Calculated properties

Crystal & System & Theory & Remark & ¹⁴N isotropic hyperfine coupling constant [MHz] & Dipolar hyperfine coupling T of ¹⁴N (A∥ = A$_{iso}$ + 2T) [MHz] & Quadrupolar coupling constant C$_{Q}$ for nitrogen-14 [MHz] & net unpaired spin inside the atomic Voronoi polyhedron [electrons] \\
\hline
AlN & C–Ca complex (C$_{\mathrm{N}}$–Ca$_{\mathrm{Al}}$), charge +1, spin 1/2, about Cs symmetry, nucleus: N with 3 Al at 1.90 to 1.94 Å and 1 Ca at 2.23 Å, with the most spin & DD-PBE0 on HSE06 geometries & this charge is never the stable one & 21.8 & 35.0 & 5.10 & 0.738 \\